First-principles data

[MoO(C6H4O2)(C6H5O2)2] in aqueous solution, distorted octahedral, singlet, ligand bound by 4 phenolic O and 1 phenolic OH, protonated at coordinated phenolic O and phenolic O; ligand, in any protonation state: catecholate
functional: ωB97M-V/SMD//B3LYP-D4 with no outer waters
lowest Wiberg bond order from Mo to the ligand's phenolic O: 0.68
highest Wiberg bond order from Mo to the ligand's phenolic O: 0.80
Wiberg bond order from Mo to the ligand's phenolic OH: 0.15
WBI(Mo–O_oxo): 1.83